monoclinic Nb₄GeSe₈ (space group No. 12)
functional: vdW-DF2
remark: doubtful: it includes the strain energy of another functional's geometry
ΔEf: -0.6 eV atom⁻¹

TiRuFeAl (space group F-43m)
functional: DFT-LDA
remark: doubtful: it includes the strain energy of another functional's geometry
ΔEf: -0.6 eV atom⁻¹

W3SeS4Te (space group Cm)
functional: PET-OMat-S+D3(BJ) (machine-learned potential)
ΔEf: -0.7 eV atom⁻¹

Li4Al2Ga2Te5Se3 (space group P1)
functional: PET-OMat-S (machine-learned potential)
ΔEf: -0.8 eV atom⁻¹